{"formula": "a-SiO2 surface at a coverage of 4.1 OH/nm²", "case": "band of the O-H stretch of weakly hydrogen-bonded OH bonded to Si (one mode per cell) at the reacting site after the step O-H* + O-Hf(NEtMe)3* → (O)2Hf(NEtMe)2* + HNEtMe (earlier: Hf(NEtMe)4 binds at O-H and loses NEtMe as HNEtMe), 1.5 nm² cell", "xc": "rev-vdW-DF2", "remark": "such values missed their lab check in r2SCAN+rVV10; one small patch, and a learned potential made the glass; the product may have lower forms", "harmonic vibrational frequency [cm⁻¹]": 3625}